Simulation summary

r2SCAN+rVV10 on rev-vdW-DF2 geometries gives an ordered monolayer of the phosphonic acid C6H6F9O3P (R-PO(OH)2 → RPO3H* + ½ H2, R = 1H,1H,2H,2H-perfluorohexyl) on Ag(111) (clean surface) (remark: this kind of calculation missed its lab check) a packing density with the lowest energy per molecule (out of 2.32, 2.78 and 3.47) of 3.47 molecules/nm².
ωB97M(2) with measured sublimation enthalpies and rev-vdW-DF2's formation energy of the solid gives the reaction 2 Co(acac)3(g) + 9 Al(CH3)3(g) → Co2Al9(s) + 9/2 CH3CHCH2(g) + 15/2 C2H4(g) + 12 CO(g) + 33/2 CH4(g) (acac: acetylacetonate) (remark: the same calculation in ωB97M-V missed its lab check) a reaction enthalpy at 298 K of 6.22 eV.
DFT-HSE06 predicts that H_i near the SiO2/Si0.5Ge0.5(001) interface, Si0.5Ge0.5 coherently strained to Si (0.6 Å into the amorphous SiO2 from interface 1, bonded to 1 Si at charge +1, bonded to 1 Si at charge -1) (remark: one site in one model; its rebonding leaves an atom further out short of a bond) has a net spin moment (charge state -1) of 0.00 μB, a length of the H atom's shortest bond, to Si (charge state -1) of 1.483 Å and an intrinsic atomic orbital (IAO) charge of the H atom (charge state -1) of -0.16 e.
r2SCAN ΔSCF on r2SCAN+rVV10 geometries predicts that a surface Cu atom (bonded to H and 8 Cu; level with the adsorbate-free surface's top heavy atom; one of 4 alike) beside the adsorbed product of the step H2O → OH* + H* (H2O dissociates at a bond to H) on bare Cu(100) (coverage 0.99 per nm²) (remark: the product may have lower forms) has a core-level Cu 2p3/2 binding energy (from the Fermi level, calibrated to one measured line) of 932.63 eV, a core-level Cu 2p3/2 binding-energy shift (relative to the substrate's own line) of -0.18 eV, an initial-state part of the Cu 2p3/2 shift (relative to the substrate's own line) of -0.42 eV and a final-state (screening) part of the Cu 2p3/2 shift (relative to the substrate's own line) of 0.24 eV.
rev-vdW-DF2 gives the reaction Mo(PhEt)2* → Mo(PhEt)* + PhEt* on Mo(110) precovered with 4.6 NH per nm² (1.75 nm² cell, PhEt: ethylbenzene) (remark: this method missed its lab check on clean surfaces' barriers; the path may rise further; any barrier to entering the layer is left out; only an estimate, as no saddle converged) an energy of the transition state relative to the gas-phase reactant of -0.21 eV.
ωB97M-V/SMD//B3LYP-D4 predicts that Si-O cleavage by aqueous HF/H3PO4 in a Si(OSiH3)3-OH cluster representing SiO2 (3 further explicit waters, etchant at 1 mol/L, its parts already together, associative path) (remark: this method missed its lab check) has a Gibbs energy of the first intermediate relative to the separated reactants (adduct, 25 °C) of 41.9 kJ/mol.
PBEsol ΔSCF on r2SCAN geometries gives the nitrogen–tin complex (N_{O}–Sn_{Hf}) in monoclinic HfO2 (P21/c) (charge +1, on the O site with 3 Hf at 2.04 to 2.14 Å, atom: Hf with 6 O at 2.04 to 2.26 Å and 1 N at 2.20 Å, 2.2 Å from the defect) (remark: such values missed their lab check, which had only other elements; the frozen core may make Hf's shifts 10 to 20% too large) a core-level Hf 4f binding-energy shift (relative to the perfect crystal) of 0.10 eV.
DFT-r2SCAN gives an In atom (bonded to 6 O; 3.85 Å from the defect) at an O vacancy holding one H (charge +1; as H on metal; the missing O was bonded to 1 In and 2 Zn; nearest metals Zn at 1.8 Å, In at 2.1 Å, Zn at 2.4 Å, Zn at 3.4 Å and Zn at 3.5 Å) in amorphous In-Zn oxide (In:Zn = 1:1) (remark: not checked against measurements; a learned potential made the glass; the structure isn't a minimum in HSE06; without the cell's charged background, about 0.2 eV higher per unit of positive charge; with the core hole its sign may differ) an initial-state In 1s binding-energy shift (relative to its element's mean in the defect-free film) of 0.05 eV and an initial-state In 1s binding-energy shift (relative to the same atom without the defect) of 0.04 eV.
rev-vdW-DF2 gives Ni(CO)4 adsorbed on Si-terminated NiSi2(111) precovered with 2.6 N(CH3)2 per nm² (1.15 nm² cell) (remark: an adsorbed state may be short-lived) a net Bader charge on the adsorbate of -0.06 e, a work function change on adsorption of 0.15 eV and a highest harmonic wavenumber of the adsorbate of 2095 cm-1.
DFT-HSE06 gives the nitrogen–yttrium complex (N_{O}–Y_{Zr}) in ordered Hf0.5Zr0.5O2 (Pc) (polar orthorhombic phase, Hf and Zr in alternate (001) planes, charge +1, spin 1/2, on the O site with 2 Hf and 1 Zr at a mean 2.11 Å, about C1 symmetry, nucleus: Hf with 6 O at 2.01 to 2.20 Å and 1 N at 2.16 Å, 2.16 Å from the atom with the most spin) a net spin on the atom (in its Voronoi cell) of -0.011 electrons, a net p spin on the atom (in its PAW sphere) of -0.001 electrons and a net d spin on the atom (in its PAW sphere) of -0.012 electrons.
PBE0-D4//rev-vdW-DF2 predicts that the sublimation 1/2 V2(OiPr)8(s) → VC12H28O4(g) (molecular crystal, space group P-1, 1 formula unit per primitive cell) (remark: the same calculation in rev-vdW-DF2 missed its lab check on differences between like compounds) has a static sublimation energy (no vibrations) of 107.1 kJ/mol and a sublimation enthalpy at 298 K of 102.6 kJ/mol.
DFT-PBEsol predicts that B migration in bulk W (remark: the same calculation in r2SCAN missed its lab check) has a migration barrier of the interstitial B of 1.60 eV.
r2SCAN ΔSCF on r2SCAN+rVV10 geometries predicts that a surface O atom (bonded to Ga, and to Zn of the adsorbate; 0.1 Å above the adsorbate-free surface's top heavy atom) beside the adsorbed product of the step O-H* + ZnEt2 → O-ZnEt* + C2H6 on GaAs(110), with one OH on each top Ga and one H on each top As (coverage 0.74 per nm²) (remark: its lab check passed, but had no case like this; the surface is metastable, as it has a lower form; the product may have lower forms) has a core-level O 1s binding energy (from the vacuum level of the adsorbate-free surface, calibrated to one measured line) of 533.79 eV.
r2SCAN+rVV10 gives a gain peak (mostly the C-H stretch of CH3 bonded to N; the lower in wavenumber of 2 such) in the infrared difference spectrum (after less before, reacting groups only, field normal to the surface, 20 cm-1 line width) of the step SiMe3(NMe2) → SiMe3* + NMe2* on adsorbate-free hexagonal La2O3(0001) (1.2 nm² cell) (remark: not checked against measurements; the product may have lower forms) an infrared intensity gained (per cell, as that of one line of the same height) of 8.1 km/mol.
CCSD(T)//ωB97X-D3(BJ) gives the gas-phase dissociation AsPhCl2 → AsPhCl + Cl (remark: not checked against measurements) a bond dissociation energy at 0 K of 3.16 eV.
transition-state theory on RPBE with PBEsol's prefactor gives a Ru monomer at a close-packed step on Pd(100) (remark: the same calculation in r2SCAN+rVV10 missed its lab check on barriers; the adatom is metastable, as it's lower once it enters or rearranges the surface; the slab's magnetism may be an artefact) a rate per path of hopping along the step's foot (25 °C) of 95 s⁻¹, a rate per path of hopping along the step's foot (100 °C) of 13000 s⁻¹, a rate per path of hopping along the step's foot (250 °C) of 3.7e+06 s⁻¹ and a rate per path of hopping along the step's foot (400 °C) of 8.3e+07 s⁻¹.
DFT-HSE06 gives O_i defect in amorphous In-Ga oxide, cation ratio In:Ga = 2:1 (remark: a learned potential made the glass; not checked against measurements; it may sooner change its charge at most sites; a lower hop is often missed) a standard deviation over sites of the lowest single-hop barrier (charge 0, the O-O bond passes to another pair of O) of 0.30 eV.
DD-RSH-CAM predicts that cerium replacing silicon (Ce_{Si}) in zinc blende Ge0.5Si0.5 (F-43m) (remark: not converged with the cell's size; a charge may not be stable; not checked against measurements) has a zero phonon line (electron capture at charge 0) of 0.53 eV, a relaxation energy (electron capture at charge 0) of 0.26 eV, a mean phonon energy (electron capture at charge 0) of 17 meV, a lower bound on the Huang Rhys factor (electron capture at charge 0) of 15.5 and a classical barrier to nonradiative capture (electron capture at charge 0) of 0.07 eV.
r2SCAN+rVV10 predicts that the etch step *Ru + *I → RuI(g) (the Ru is an adatom, and takes I from the terrace) on Ru(0001) with 1.0 I per nm² on its terrace (1.01 nm² cell) (remark: the open-shell product is less sure) has a zero-point correction to the reaction energy (to the separated products) of -0.04 eV.
r2SCAN+rVV10 gives scandium atom replacing hafnium in a free-standing 1T-HfS2 monolayer (remark: depends on the cell's size; a lower bound, as the guest's own compounds aren't counted; not checked against measurements) a formation energy when neutral (Hf-rich, with Sc from hcp Sc) of 0.70 eV and a formation energy when neutral (S-rich, with Sc from hcp Sc) of -4.51 eV.
r2SCAN+rVV10 gives a CuInP2S6-type monolayer of CuGaP2Se6 (in a form with no polar shift, on its own relaxed lattice) (remark: not checked against measurements) an energy relative to the polar form of 65.67 meV per 10-atom cell.
DFT-r2SCAN predicts that metastable C54 TiSi2(001)/N-terminated wurtzite AlN(000-1) coincidence interface with As substituting for Si (substituting for Si 3.0 Å from the interface plane, one solute atom per 0.79 nm², matched at 4:9 surface cells, rotated by 0.1°, AlN strained by 2.5% and 1.9%, with a the shortest axis and c the longest) (remark: not checked against measurements; an idealized interface, with no sites tried inside the AlN; the clean interface may be only metastable) has a segregation energy from a substitutional site in bulk TiSi2 (negative if bound) of -0.03 eV.
PBE0-D3(BJ)/SMD//B3LYP-D4 gives the OH⁻ etching of the Si-H bond of the Si(CH3)3-H cluster (model for H-rich SiC or SiCO) in water (3 further explicit waters, etchant at 1 mol/L, associative path) (remark: this method missed its lab check) a Gibbs energy of the reactant complex relative to the separated reactants (25 °C) of 31.5 kJ/mol, a Gibbs energy of the first transition state relative to the separated reactants (Si-O forms, 25 °C) of 85.9 kJ/mol, a Gibbs energy of the first intermediate relative to the separated reactants (adduct, 25 °C) of 75.4 kJ/mol, a Gibbs energy of the second transition state relative to the separated reactants (Si-H breaks, 25 °C) of 81.2 kJ/mol, a Gibbs energy of the second intermediate relative to the separated reactants (with the bond broken and a new group on the center, 25 °C) of 30.9 kJ/mol and a Gibbs energy of the product complex relative to the separated reactants (25 °C) of -61.7 kJ/mol.
ωB97M-V/SMD//B3LYP-D4 predicts that the second transition state in the aqueous cleavage of the Ge-O bond of Ge(GeH3)(OH)2-OGeH3 (a cluster model of germanium's native oxide) by water (3 further explicit waters, in pure water, associative path; at this point: Ge-O breaks) has a Ge-O Wiberg bond order (bond to the leaving group) of 0.10, an intrinsic atomic orbital charge on the central Ge of 1.33 e and an intrinsic atomic orbital charge on the leaving O of -0.85 e.
rev-vdW-DF2 predicts that an ordered monolayer of the phosphonic acid C11H25O3P (R-PO(OH)2 → RPO3H* + H*, R = undecyl, H* on a surface anion) on pristine (10-10) surface of wurtzite ZnO (2.39 molecules per nm², 2 per cell) (remark: this kind of calculation missed its lab check; protons moved, so the layer isn't quite the equation's product) has a monolayer thickness (from the uncoated surface's top atom to the molecules', not counting H) of 9.5 Å.
DFT-r2SCAN predicts that vacancy-assisted chromium migration in TaB2 (tantalum boride) (P6/mmm) (on Ta's site, paired with a vacancy of Ta) (remark: not checked against measurements; the ideal crystal is unstable in this method) has a solute-vacancy binding energy (positive if they attract) of -0.01 eV.
r2SCAN-D4/SMD//B3LYP-D4 predicts that the aqueous hydrolysis of the Si-O bond of the silicon cluster model Si(SiH3)3-OH (3 further explicit waters, in pure water, a second alternative to the lowest path found, associative path) (remark: this method missed its lab check) has a Gibbs energy barrier at 25 °C (largest rise from the reactants or any minimum reached first) of 93.2 kJ/mol.
r2SCAN + T-matrix and Boltzmann transport gives interstitial F in alpha-Al2O3 (R-3c) (charge +1, no free-carrier scattering, 1e20 defects/cm³, averaged over directions) (remark: this method missed its lab check on dopants that give free carriers; the defect's scattering is probably a little low; may not be converged in the phonon mesh) a lattice thermal conductivity at 300 K (with only the defect's force-constant change, as if it had no mass) of 30.4 W/(m K).
RPBE//r2SCAN+rVV10 predicts that F-covered Ir(100) at a coverage of 20.4 F atoms/nm², starting from the clean surface (1.18 nm² cell) (remark: a rebuilt layer, which a real surface needn't reach; r2SCAN+rVV10 missed its lab check on level shifts) has a work function of 7.53 eV and a change in work function from the unmodified surface of 2.13 eV.
r2SCAN+rVV10 predicts that the band of the umbrella of CH3 bonded to C (mixed with the wag of CH2 bonded to C and N; 4 modes per cell) at the reacting site after the step Hf(NEtMe)4 → Hf(NEtMe)3* + NEtMe* on p(2×2) asymmetric-dimer phase of bare Ge(100) (1.3 nm² cell) (remark: the product may have lower forms) has a share of the named motion in the band of 69 %.
DFT-PBEsol predicts that a free-standing 3 nm thick (111) film of Ni (Fm-3m) (15 atomic layers) has a relaxed interlayer spacing (layers 1 and 2 from the top) of 1.973 Å, a relaxed interlayer spacing (layers 2 and 3 from the top) of 1.999 Å and a relaxed interlayer spacing (layers 3 and 4 from the top) of 2.002 Å.
PBEsol + harmonic transition-state theory on rescaled r2SCAN geometries and vibrations gives argon diffusing interstitially in Ir-Al compound IrAl (Pm-3m) (remark: not checked against measurements; the real crystal is probably full of vacancies, unlike this ideal one; the small cell strains the interstitial, raising its energy; the small cell strains the saddle, raising its energy; most of the impurity would be trapped at vacancies, so a measured diffusivity would be lower) a log10 of the diffusivity in m²/s (100 °C) of -12.3, a log10 of the diffusivity in m²/s (400 °C) of -9.9, a log10 of the diffusivity in m²/s (800 °C) of -8.8, an activation energy of diffusion (Arrhenius slope at 400 °C) of 0.39 eV and a log10 of the diffusion prefactor D0 in m²/s (400 °C) of -7.0.